DFT results

[r²SCAN] TaNbV2O6 (R3), (0001)-layered antiferromagnetic order: magnetization M = 0.20 Bohr magnetons per atom
[r²SCAN] Sc2InB2N5 (R3m), P = 1.5 GPa: average volume per atom = 11.6 Å³ per atom
[WC] Li3AuCl4 (R3m): wavenumber of the lowest-lying optical phonon at the Brillouin zone centre (negative if imaginary) = -45.06 cm-1
[MACE-MPA-0 (machine-learned potential)] As4N6O (Pnnm): ΔHf = 0.42 eV per atom
[r²SCAN] WTi3O8 (Immm), biaxial ε∥ = +2.4%, (001) plane: spin polarization near the Fermi level = 65.72 %, highest spin magnetic moment among all atomic sites = 1.031 μ_B, E_strained − E_unstrained = 20.18 meV per atom, average in-plane stress (tensile positive) = 12.19 GPa
[LDA] SbB3P3As (Cm): DOS near EF (about ±0.2 eV) = 0.184 states/eV per atom
[OFR2] Ti2SiWC4 (P3m1): DOS near EF (about ±0.4 eV) = 0.334 states/eV per atom
[GGA-PBEsol] Cd5S2SeTe2 (I4mm): optical reflectivity at a wavelength of 589 nm = 30.27 %, real part of the complex refractive index at 589 nm = 3.345, optical constant k at λ = 589 nm = 0.558, real part of the complex refractive index at 193 nm = 1.600, optical constant k at λ = 193 nm = 2.074
[GGA-PBEsol] RbFeF6 (R-3m): hole effective mass (harmonic mean over directions) = 4.299 m₀, Voigt–Reuss–Hill shear modulus = 6.73 GPa, E_VRH = 17.72 GPa, elastic constant C11 = 28.67 GPa, elastic constant C12 = 12.32 GPa, elastic constant C13 = 6.74 GPa
[SevenNet-l3i5 (machine-learned potential)] Rb2Pb2AsP (R3m): wavenumber of the lowest-lying optical phonon at the Brillouin zone centre (negative if imaginary) = 14.54 cm-1
[HSE06+D3] C20H24N4O10 (P-1), P = 1.5 GPa: maximum first-shell H–neighbour separation r_max = 1.092 Å, relative change in volume ΔV/V0 = -7.981 %
[r2SCAN+rVV10] In2Bi2Se5 (P-3m1): ΔHf = -0.48 eV per atom
[HSE] La4Sn3 (R-3): computed bandgap energy = 0.00 eV
[MACE-MPA-0 (machine-learned potential)] Fe5In (Cmmm): average volume per atom = 13.3 Å³ per atom
[AM05] Y2Pt2Co (Immm), P = 15 GPa: computed bandgap energy = 0.00 eV
[SOGGA] RhNi4Al5 (P3m1), P = 2 GPa: DOS near EF (about ±0.2 eV) = 0.589 states/eV per atom